MgMn2Sb2 (P-3m1) / DFT (r2SCAN) / density ρ 5.20 g/cm3 / energy relative to competing phases 39 meV atom⁻¹ / crystal binding energy relative to isolated atoms 2.92 eV atom⁻¹
BeTe2Zn (P-4m2) / r2SCAN+rVV10 / density ρ 5.43 g/cm3 / energy relative to competing phases 18 meV atom⁻¹ / crystal binding energy relative to isolated atoms 3.12 eV atom⁻¹
As7Cu3Ge4 (R3) / DFT (r2SCAN) / density ρ 5.54 g/cm3 / energy relative to competing phases 20 meV atom⁻¹ / crystal binding energy relative to isolated atoms 3.41 eV atom⁻¹ / DOS at the Fermi level 0.30 per eV per atom
Bi2InAlSe6 (R3m) / optB86b-vdW / density ρ 6.57 g/cm3 / energy relative to competing phases 44 meV atom⁻¹